| crystal | space group | system | method | result |
|---|---|---|---|---|
| tetragonal MgTi<sub>2</sub>Ir<sub>2</sub>Co<sub>2</sub>Al | P-4m2 | Zn substituting for Al (Zn<sub>Al</sub>), substitution level 1/4 | r2SCAN meta-GGA | unit cell dimension a 4.261 Å; lattice parameter c 6.022 Å; average nearest-neighbor distance at the 8-coordinate dopant site 2.611 Å; relative change in volume per atom -0.175 % |
| orthorhombic LaPt<sub>4</sub>Zn | Cmmm | Al substituting for Zn (Al<sub>Zn</sub>), substitution level 1/6 | r2SCAN meta-GGA | unit cell dimension a 5.558 Å; b 8.923 Å; lattice parameter c 4.425 Å; average nearest-neighbor distance at the 8-coordinate dopant site 2.613 Å; relative change in volume per atom 0.002 % |
| chalcopyrite CuInSe<sub>2</sub> | - | Ir substituting for In (Ir<sub>In</sub>), substitution level 1/8 | r2SCAN meta-GGA | unit cell dimension a 5.809 Å; lattice parameter c 11.41 Å; average nearest-neighbor distance at the 4-coordinate dopant site 2.419 Å; relative change in volume per atom -2.146 % |
| monoclinic PdP<sub>2</sub>S<sub>6</sub> | C2 | - | HSE06+D3 | unit cell dimension a 5.762 Å; b 9.980 Å; lattice parameter c 6.853 Å; theoretical density 3.159 g/cc; mean nearest-neighbour distance 2.059 Å; lattice parameter β (conventional cell) 105.7 deg |
| tetragonal RbMg<sub>4</sub>As<sub>3</sub> | P4/mmm | - | HSE06 hybrid DFT | unit cell dimension a 4.450 Å; lattice parameter c 10.60 Å; theoretical density 3.224 g/cc; mean nearest-neighbour distance 2.787 Å; average nearest-neighbor distance around Rb (CN = 20) 4.137 Å |
| orthorhombic CaAl<sub>2</sub>Te<sub>4</sub> | Cccm | Ge substituting for Al (Ge<sub>Al</sub>), substitution level 1/12 | r2SCAN meta-GGA | unit cell dimension a 6.781 Å; b 11.55 Å; lattice parameter c 11.54 Å; average nearest-neighbor distance at the 4-coordinate dopant site 2.731 Å; relative change in volume per atom 0.189 % |
| rhombohedral La<sub>8</sub>As<sub>3</sub>P<sub>3</sub>N | R-3m | - | r2SCAN meta-GGA | unit cell dimension a 8.507 Å; lattice parameter c 21.02 Å |
| monoclinic PdAu<sub>2</sub>Zn<sub>5</sub> | C2/m | In substituting for Pd (In<sub>Pd</sub>), substitution level 1/4 | r2SCAN meta-GGA | unit cell dimension a 6.101 Å; b 5.906 Å; lattice parameter c 7.400 Å; average nearest-neighbor distance at the 14-coordinate dopant site 2.952 Å; relative change in volume per atom 2.489 % |